First-principles data

amorphous oxide of Ga and Zn in the atomic ratio 2:1, Ga atom (bonded to 5 O; 3.43 Å from the defect) at interstitial H (charge +1; as a hydroxyl; nearest metals Ga at 2.2 Å, Ga at 2.4 Å, Ga at 2.6 Å, Ga at 3.1 Å and Zn at 3.3 Å); HSE06 on r2SCAN geometries (remark: such values missed their lab check; a learned potential made the glass); quadrupole coupling C_Q of ⁷¹Ga -8.9 MHz
amorphous oxide of Ga and Zn in the atomic ratio 5:1, Ga atom (bonded to 4 O; 3.05 Å from the defect) at interstitial H (charge -1; as a hydroxyl; nearest metals Zn at 2.5 Å, Ga at 2.5 Å, Zn at 2.6 Å, Ga at 2.8 Å and Ga at 3.0 Å); LAK on r2SCAN geometries (remark: such values missed their lab check; a learned potential made the glass; metals trap two of the electrons); quadrupole coupling C_Q of ⁷¹Ga -19.0 MHz
amorphous oxide of In and Ga in the atomic ratio 1:2, Ga atom (bonded to 4 O; 3.88 Å from the defect) at an O vacancy holding two H (charge 0; as two H on metals; the missing O was bonded to 1 In and 2 Ga; nearest metals Ga at 2.0 Å, Ga at 2.2 Å, In at 2.3 Å, Ga at 2.8 Å and Ga at 3.5 Å); r²SCAN (remark: such values missed their lab check; a learned potential made the glass); quadrupole coupling C_Q of ⁷¹Ga 11.2 MHz; field-gradient asymmetry η 0.67
amorphous oxide of In and Ga in the atomic ratio 3:1, Ga atom (bonded to 4 O at 1.81 to 1.86 Å) (the highest in coupling of 3 such), defect-free, melt-quenched sample 7; LAK on r2SCAN geometries (remark: such values missed their lab check; a learned potential made the glass); quadrupole coupling C_Q of ⁷¹Ga 12.2 MHz
amorphous oxide of Ga and Zn in the atomic ratio 1:1, Ga atom (bonded to 4 O; 3.97 Å from the defect) at interstitial H (charge -1; as H on metal; nearest metals Zn at 1.6 Å, Zn at 1.8 Å, Ga at 2.8 Å, Zn at 2.9 Å and Zn at 2.9 Å); LAK on r2SCAN geometries (remark: such values missed their lab check; a learned potential made the glass; usually not the lowest form at this charge; the sign means little, as η is near 1); quadrupole coupling C_Q of ⁷¹Ga -21.6 MHz
amorphous oxide of In and Ga in the atomic ratio 1:5, Ga atom (bonded to 5 O at 1.86 to 2.20 Å), defect-free, melt-quenched sample 4; LAK on r2SCAN geometries (remark: such values missed their lab check; a learned potential made the glass); quadrupole coupling C_Q of ⁷¹Ga -27.6 MHz
amorphous In-Ga-Zn oxide (In:Ga:Zn = 1:3:6), Ga atom (bonded to 5 O at 1.89 to 1.97 Å), defect-free, quenched sample 5; r2SCAN with semicore states (remark: such values missed their lab check; a learned potential made the glass); quadrupole coupling C_Q of ⁷¹Ga -14.5 MHz
amorphous In-Ga-Zn-O (In:Ga:Zn = 5:1:6), Ga atom (bonded to 4 O; 3.85 Å from the defect) at interstitial H (charge -1; as H on metal; nearest metals In at 1.9 Å, In at 2.1 Å, Zn at 2.7 Å, Zn at 2.9 Å and In at 3.1 Å); HSE06 on r2SCAN geometries (remark: such values missed their lab check; a learned potential made the glass; usually not the lowest form at this charge); quadrupole coupling C_Q of ⁷¹Ga 12.5 MHz
amorphous In-Ga-Zn oxide (In:Ga:Zn = 1:4:1), Ga atom (bonded to 4 O; 3.29 Å from the defect) at an O vacancy (charge 0; the missing O was bonded to 3 Ga; nearest metals Ga at 1.5 Å, Ga at 1.7 Å, Ga at 2.5 Å, Ga at 3.3 Å and Ga at 3.5 Å); r²SCAN (remark: such values missed their lab check; a learned potential made the glass); quadrupole coupling C_Q of ⁷¹Ga 24.1 MHz; field-gradient asymmetry η 0.23
amorphous In-Ga-Zn-O (In:Ga:Zn = 1:3:2), Ga atom (bonded to 4 O; 3.79 Å from the defect) at an O vacancy (charge +2; the missing O was bonded to 2 Ga; nearest metals Ga at 1.6 Å, Ga at 2.7 Å, Zn at 2.8 Å, Ga at 3.1 Å and In at 3.5 Å); LAK on r2SCAN geometries (remark: such values missed their lab check; a learned potential made the glass; includes a lasting rearrangement of the glass); quadrupole coupling C_Q of ⁷¹Ga 9.1 MHz
amorphous In-Ga-Zn-O (In:Ga:Zn = 3:2:1), Ga atom (bonded to 4 O; 3.16 Å from the defect) at an O vacancy with one H 2.9 Å away (charge -1; as H on metal; the missing O was bonded to 1 In, 1 Ga and 2 Zn; the metals nearest to the vacant site are Ga at 1.7 Å, In at 1.9 Å, Zn at 2.2 Å, Zn at 2.3 Å and In at 3.6 Å); HSE06 on r2SCAN geometries (remark: such values missed their lab check; a learned potential made the glass; it may ionize in a larger cell; metals trap two of the electrons, and in HSE06 such forms are almost never as stable as charge +1); quadrupole coupling C_Q of ⁷¹Ga 8.8 MHz
amorphous InGaZnO4, Ga atom (with a share of the trapped electrons; neighbours O at 1.85, 1.93 and 1.94 Å; nearest metal Zn at 2.40 Å; 1.7 Å from the defect) at an O vacancy holding one H (charge -1; as H on metal; the missing O was bonded to 1 In, 1 Ga and 1 Zn; nearest metals Ga at 1.7 Å, Zn at 1.7 Å, In at 2.4 Å, Ga at 2.6 Å and In at 2.9 Å); r²SCAN (remark: such values missed their lab check; a learned potential made the glass; it may ionize in a larger cell; metals trap two of the electrons, and in HSE06 such forms are almost never as stable as charge +1); quadrupole coupling C_Q of ⁷¹Ga -19.4 MHz; field-gradient asymmetry η 0.88
amorphous In-Ga-Zn-O (In:Ga:Zn = 2:3:1), Ga atom (bonded to 4 O; 2.86 Å from the defect) at interstitial H (charge -1; as a hydroxyl; nearest metals Ga at 2.3 Å, Zn at 2.5 Å, Zn at 2.8 Å, Ga at 2.9 Å and In at 2.9 Å); HSE06 on r2SCAN geometries (remark: such values missed their lab check; a learned potential made the glass; it may ionize in a larger cell; metals trap two of the electrons, and in HSE06 such forms are almost never as stable as charge +1); quadrupole coupling C_Q of ⁷¹Ga -14.4 MHz
amorphous In-Ga-Zn-O (In:Ga:Zn = 1:2:1), Ga atom (bonded to 5 O; 2.99 Å from the defect) at interstitial H (charge -1; as a hydroxyl; nearest metals In at 2.6 Å, In at 2.6 Å, Ga at 2.7 Å, Ga at 2.8 Å and Ga at 3.0 Å); r²SCAN (remark: such values missed their lab check; a learned potential made the glass; metals trap two of the electrons, and in HSE06 such forms are almost never as stable as charge +1; includes a lasting rearrangement of the glass); quadrupole coupling C_Q of ⁷¹Ga 4.8 MHz; field-gradient asymmetry η 0.45
Ga<sub>2</sub>O<sub>3</sub> in the amorphous state, Ga atom (bonded to 4 O; 3.98 Å from the defect) at interstitial H (charge -1; as H on metal; nearest metals Ga at 1.6 Å, Ga at 2.0 Å, Ga at 3.1 Å, Ga at 3.6 Å and Ga at 3.6 Å); HSE06 on r2SCAN geometries (remark: such values missed their lab check; a learned potential made the glass; usually not the lowest form at this charge); quadrupole coupling C_Q of ⁷¹Ga -12.1 MHz
amorphous In-Ga-Zn-O (In:Ga:Zn = 2:1:3), Ga atom (bonded to 5 O; 3.62 Å from the defect) at an O vacancy (charge 0; the missing O was bonded to 1 In and 2 Zn; nearest metals Zn at 1.2 Å, In at 1.8 Å, Zn at 2.5 Å, Zn at 3.3 Å and Zn at 3.3 Å); HSE06 on r2SCAN geometries (remark: such values missed their lab check; a learned potential made the glass); quadrupole coupling C_Q of ⁷¹Ga 13.6 MHz
amorphous oxide of Ga and Zn in the atomic ratio 1:5, Ga atom (bonded to 4 O; 3.30 Å from the defect) at interstitial H (charge -1; as a hydroxyl; nearest metals Zn at 2.4 Å, Zn at 2.5 Å, Zn at 2.5 Å, Zn at 2.8 Å and Zn at 3.1 Å); LAK on r2SCAN geometries (remark: such values missed their lab check; a learned potential made the glass; it may ionize in a larger cell; metals trap two of the electrons, and in HSE06 such forms are almost never as stable as charge +1); quadrupole coupling C_Q of ⁷¹Ga -13.0 MHz
amorphous In-Ga-Zn-O (In:Ga:Zn = 2:1:1), Ga atom (bonded to 5 O; 3.81 Å from the defect) at an O vacancy with one H 3.7 Å away (charge -1; as H on metal; the missing O was bonded to 1 In, 1 Ga and 1 Zn; the metals nearest to the vacant site are In at 2.2 Å, In at 2.6 Å, Ga at 3.3 Å, Zn at 3.6 Å and Ga at 3.8 Å); HSE06 on r2SCAN geometries (remark: such values missed their lab check; a learned potential made the glass; it may ionize in a larger cell; metals trap two of the electrons, and in HSE06 such forms are almost never as stable as charge +1; includes a lasting rearrangement of the glass); quadrupole coupling C_Q of ⁷¹Ga 12.6 MHz
amorphous oxide of In and Ga in the atomic ratio 2:1, Ga atom (bonded to 5 O at 1.87 to 2.04 Å), defect-free, melt-quenched sample 6; LAK on r2SCAN geometries (remark: such values missed their lab check; a learned potential made the glass); quadrupole coupling C_Q of ⁷¹Ga 9.3 MHz
amorphous In-Ga-Zn-O (In:Ga:Zn = 2:1:2), Ga atom (neighbours O at 1.81, 1.83 and 1.91 Å; H at 1.52 Å; nearest metal In at 3.01 Å; 1.52 Å from the defect) at an O vacancy with one H 3.5 Å away (charge -1; as H on metal; the missing O was bonded to 1 In, 1 Ga and 1 Zn; the metals nearest to the vacant site are Zn at 1.7 Å, In at 1.9 Å, In at 2.4 Å, Zn at 3.3 Å and In at 3.4 Å); LAK on r2SCAN geometries (remark: such values missed their lab check; a learned potential made the glass; it may ionize in a larger cell; metals trap two of the electrons, and in HSE06 such forms are almost never as stable as charge +1; the sign means little, as η is near 1); quadrupole coupling C_Q of ⁷¹Ga 24.9 MHz; field-gradient asymmetry η 0.97
amorphous In-Ga oxide (In:Ga = 1:1), Ga atom (bonded to 4 O at 1.81 to 1.86 Å), defect-free, quenched sample 8; r2SCAN with semicore states (remark: such values missed their lab check; a learned potential made the glass); quadrupole coupling C_Q of ⁷¹Ga 17.4 MHz
amorphous Ga-Zn oxide (Ga:Zn = 1:2), Ga atom (bonded to 4 O; 3.62 Å from the defect) at an O vacancy holding two H (charge 0; as two H on metals; the missing O was bonded to 4 Zn; nearest metals Zn at 1.6 Å, Zn at 1.8 Å, Zn at 2.3 Å, Zn at 2.6 Å and Zn at 3.4 Å); r²SCAN (remark: such values missed their lab check; a learned potential made the glass); quadrupole coupling C_Q of ⁷¹Ga -13.1 MHz; field-gradient asymmetry η 0.84
amorphous In-Ga-Zn-O (In:Ga:Zn = 1:1:4), Ga atom (bonded to 4 O; 3.74 Å from the defect) at an O vacancy holding one H (charge -1; as H on metal; the missing O was bonded to 1 In and 2 Zn; nearest metals Zn at 1.6 Å, Zn at 1.8 Å, In at 1.8 Å, Zn at 2.8 Å and In at 2.9 Å); r²SCAN (remark: such values missed their lab check; a learned potential made the glass; metals trap two of the electrons, and in HSE06 such forms are almost never as stable as charge +1; the sign means little, as η is near 1); quadrupole coupling C_Q of ⁷¹Ga 12.9 MHz; field-gradient asymmetry η 0.98
amorphous In-Ga-Zn-O (In:Ga:Zn = 1:1:2), Ga atom (bonded to 4 O; to 5 O without the defect; 2.48 Å from the defect) at an O vacancy (charge 0; the missing O was bonded to 1 In, 1 Ga and 2 Zn; nearest metals Zn at 1.8 Å, In at 1.9 Å, Zn at 1.9 Å, Ga at 2.5 Å and Zn at 3.4 Å); LAK on r2SCAN geometries (remark: such values missed their lab check; a learned potential made the glass); quadrupole coupling C_Q of ⁷¹Ga -18.5 MHz